Simulation summary

When tetragonal SrO3 (P-42_1m) is calculated with r2SCAN, the C13 is 34.06 GPa, the C33 is 161.2 GPa, the C44 is 34.73 GPa, the ν_VRH is 0.263, the aggregate compressional wave velocity V_P is 5.664 km s⁻¹ and the speed of sound (shear waves, polycrystal) is 3.213 km s⁻¹.

We ran r²SCAN+rVV10 on TiNbCo2Cu (P42/mnm) (remark: doubtful: it includes the strain energy of another functional's geometry) and found that its configurational energy (Pmc21 ordering taken as zero) is -0.480 meV per atom.

When hexagonal ScSb (scandium monoantimonide) (P6_3/mmc) (started as NiAs type) is calculated with HSE06, the density of electronic states g(E) within roughly 0.2 eV on either side of the Fermi level is 0.145 states/eV per atom, the Hill shear modulus is 43.77 GPa, the E_VRH is 109.0 GPa, the energy relative to the rock-salt phase is -2.87 meV per atom, the ν_VRH is 0.245 and the aggregate compressional wave velocity V_P is 4.917 km s⁻¹.

When URhIn (P-62m) is calculated with HSE12, the magnetic moment is 0.81 Bohr magnetons per atom.